First-principles data

Ca-Ni-Ga compound Ca3Ni3Ga8 (P-1, triclinic), Zn_Ga defect (7-fold site), on 1 of 16 sublattice sites
functional: HISS
density of states within about 0.4 eV of the Fermi level: 0.241 states/eV per atom

strontium calcium palladium antimonide (Sr2CaPd3Sb4) (P-4m2, tetragonal), neutral Pd_Sb defect (site 2 of 3), simulation box of 30 atoms
functional: SOGGA11
density of states within about 0.4 eV of the Fermi level: 0.447 states/eV per atom